Simulation summary

r2SCAN meta-GGA gives GaTaO4 (Pnc2) a density of 8.16 g/cm^3, a signed distance to the hull of all other phases (positive above) of 26 meV atom⁻¹ and an E_coh of 6.32 eV/atom. r²SCAN+rVV10 gives Ca3PdCu (P21/m) a net magnetization of 0.0 Bohr magnetons per atom.